DFT results

Mo (110), bare, reaction Ru(tmm)(CO)3 → Ru(tmm)(CO)2* + CO* (Ru(tmm)(CO)3 = tricarbonyl(trimethylenemethane)ruthenium) at a full inhibitor layer of pyridine (bound by pyridine → C5H4N* + ½ H2; 4.6 per nm²), 1.54 nm² cell, gas at 10 Pa by transition-state theory on optB88-vdW//r2SCAN+rVV10 (remark: not checked against measurements; from a constrained structure, not a true saddle; with estimated vibrations) -> log10 of the rate constant of the reaction from the adsorbed state in s⁻¹ (250 °C) -17.4
bare Ru(0001), reaction [C2H5S]* + Ru(tmm)(CO)3 → [C2H5S]Ru(tmm)(CO)2* + CO (Ru(tmm)(CO)3 = tricarbonyl(trimethylenemethane)ruthenium) at a full inhibitor layer of ethanethiol (bound by EtSH → C2H5S* + ½ H2; 6.3 per nm²), 1.57 nm² cell, gas at 10 Pa by transition-state theory on optB88-vdW//r2SCAN+rVV10 (remark: not checked against measurements; from a constrained structure, not a true saddle; with estimated vibrations) -> log10 of the rate constant of the reaction from the adsorbed state in s⁻¹ (250 °C) -35.4